Q: What does HSE give for MgGa2SSe3 (P1)?
A: The calculated smallest direct gap is 3.088 eV.